{"formula": "Fe₆AlGaSi₄", "sg": "P6/mmm", "xc": "PET-OMat-S (machine-learned potential)", "mean atomic volume [Å3/atom]": 13.5}
{"formula": "TiMo₃W₂PtIr", "sg": "Pm", "xc": "PBEsol", "enthalpy of formation [eV/atom]": -0.21}